Computed values

gas-phase ligand exchange PtH(CH3)2Cp + AlH3 → PtH2(CH3)Cp + AlH2(CH3) | PBE0-D3(BJ)//ωB97X-D3(BJ) (remark: not checked against measurements) | 298 K enthalpy of the transition structure for elementary step 1 of 2 on the singlet PES relative to infinitely separated reactants 21.6 kJ mol⁻¹